DFT results

Task: estimate the PBEsol on r2SCAN+rVV10 geometries result for a free-standing (110) film of 10 cation layers cut from rock salt (Fm-3m) MgO (2×2 cell, with 5 H2O taken up on each face per 50 Å² cell) (remark: not checked against measurements).
Answer: energy relative to the bulk rock salt (Fm-3m) phase and free H2O at 0 K -94.0 meV per cation